Calculated properties

Y2GaTe (R-3m)
functional: r2SCAN
enthalpy of formation: -1.14 eV per atom

MgBaS<sub>2</sub>(010) surface (Pmmn), 12.5 Å film
functional: HSE06
average distance from each atom to its closest neighbor: 2.639 Å
z<sub>max</sub> − z<sub>min</sub> of the slab's atomic positions: 10.54 Å
closest atom–atom distance: 2.445 Å

blue gold (In<sub>2</sub>Au), Ru<sub>In</sub>, 12.5% Ru
functional: r²SCAN+rVV10
electronic density of states near the Fermi level (within about 0.4 eV): 0.465 states/eV per atom
spin polarization near the Fermi level: -16.41 %
highest spin magnetic moment among all atomic sites: 1.915 Bohr magnetons

RhMg<sub>2</sub>(110) surface (I4/mmm), 11.2 Å film
functional: rVV10
remark: doubtful: it includes the strain energy of another functional's geometry
surface formation energy: 1.42 J m⁻²